According to rev-vdW-DF2, Al(C2H5)F adsorbed on Al-terminated Ni2Al3(10-11) has a shortest adsorbate-surface Al-Al bond length of 2.69 Å, a smallest bond length between F of the adsorbate and Al of the surface of 1.85 Å, an intramolecular Al–C bond length of the adsorbed species of 1.98 Å, an intramolecular C–H bond length of the adsorbed species of 1.10 Å, a C-C bond length of the adsorbed species of 1.53 Å and an intramolecular Al–F bond length of the adsorbed species of 1.90 Å.